{"compound": "Ti2Sn3S4Se6", "space_group": "No. 156", "method": "rVV10", "lowest optical phonon at the zone centre (negative if imaginary) [cm⁻¹]": -82.78}
{"compound": "YSbO3", "space_group": "No. 160", "system": "at 1.5 gigapascals", "method": "r2SCAN meta-GGA", "lowest optical phonon at the zone centre (negative if imaginary) [cm⁻¹]": 148.4, "mean electronic relative permittivity": 3.764, "long-wavelength refractive index (mean over directions)": 1.940, "birefringence (extraordinary less ordinary index)": -0.072}